First-principles data

- La7Mg2N8 [P-3m1], gap: HSE06, wavelength: 193, period: 100, width: 30, height: 150: PBEsol, with independent particles film's refractive index n at 193 nm 2.26, film's extinction coefficient k at 193 nm 1.44